{"compound": "Cs2PdSe2", "space_group": "P21/m", "method": "HSE06", "computed band gap Eg [eV]": 1.81}
{"compound": "Th7N8", "space_group": "Fm-3m", "method": "r2SCAN", "E_f [eV/atom]": -1.59}
{"compound": "In8Sc7CaTe16", "space_group": "C2/m, #12", "method": "r²SCAN+rVV10", "rigidity modulus [GPa]": 25, "Young's modulus E [GPa]": 61}
{"compound": "Cd4HgS5", "space_group": "R3m, #160", "method": "the study of doping limits (r²SCAN, against HSE06's band edges)", "n-type pinning energy below the CBM [eV]": -0.48, "p-type pinning energy relative to the VBM [eV]": 0.21}
{"compound": "In4Pt2Zr5", "space_group": "Pbam, #55", "method": "r2SCAN", "rigidity modulus [GPa]": 47, "Young's modulus E [GPa]": 125}
{"compound": "CoMnAs", "space_group": "Pnma, #62", "method": "r2SCAN", "largest local moment [μB]": 3.69, "net magnetization [T]": 0.90, "magnitude of the spin polarisation P at the Fermi energy [%]": 7, "energy change from FM to the most stable non-FM ordering [meV per magnetic atom]": 31}
{"compound": "HfAlLaSrO6", "space_group": "R3, #146", "method": "HSE06", "computed smallest direct gap [eV]": 6.24, "computed band gap with SOC [eV]": 6.08}
{"compound": "YAG (Al5Y3O12)", "method": "r²SCAN+U ΔSCF, scaled to measurement", "predicted lowest Ce³⁺ 4f → 5d excitation energy [eV]": 2.67}
{"compound": "PdSrF6", "space_group": "R-3, #148", "method": "HSE06", "computed band gap Eg [eV]": 4.52}
{"compound": "(10-11) BiAuPd surface", "space_group": "P63/mmc, #194", "method": "r²SCAN+rVV10", "remark": "perhaps lowered by a distortion", "E_surf [J m⁻²]": 0.71}
{"compound": "ZnBeSe2", "space_group": "Pna21", "method": "HSE06", "computed smallest direct gap [eV]": 3.70}
{"compound": "Sc2Pr2SrO7", "space_group": "P21, #4", "method": "r²SCAN+rVV10", "electron effective mass for density of states calculations [mₑ]": 3.11, "hole DOS mass [mₑ]": 7.41, "smallest vertical gap to the next band up among states near the conduction band edge [eV]": 0.27, "effective electron mass mn* in the direction of lowest mass [mₑ]": 0.95, "electron effective mass in the heaviest direction [mₑ]": 11.97, "absolute CBM offset between spin channels [eV]": 0.00}
{"compound": "CrB-type YSi", "space_group": "Cmcm", "method": "PBEsol", "weighted surface energy of the Wulff shape [J m⁻²]": 1.29, "relative area of the most exposed facet family in the Wulff construction [%]": 55, "flatness of the Wulff polyhedron": 1.03, "equilibrium crystal shape (ECS) elongation": 1.17, "Wadell sphericity of the Wulff polyhedron": 0.90, "5 nm particle formation energy [eV/atom]": -0.704}
{"compound": "Cd15Hg11Te20Se6", "space_group": "R3m, #160", "method": "r²SCAN+rVV10", "incompressibility [GPa]": 38}
{"compound": "BeSiO3", "space_group": "R-3c, #167", "system": "Ni(i) defect", "method": "the study of a defect (r²SCAN, against HSE06's band edges)", "mid-gap defect formation energy in the most favourable chemical-potential limit [eV]": 5.78, "interstitial incorporation energy of nickel from its elemental phase, with the Fermi level at the centre of the band gap [eV]": 5.78}
{"compound": "Mg25Te2S23", "space_group": "Immm", "method": "r2SCAN", "mass per unit volume [g/cm3]": 2.86, "ΔE vs. competing phases [meV atom⁻¹]": 89, "atomization energy per atom [eV/atom]": 3.84}